At the MACE-MPA-0 (machine-learned potential) level, a neutral vacant germanium site (Va_Ge) (site 1 of 5) in SiGe in Cm (germanium-rich, 30 atoms/cell) shows a defect formation energy of 2.2 eV.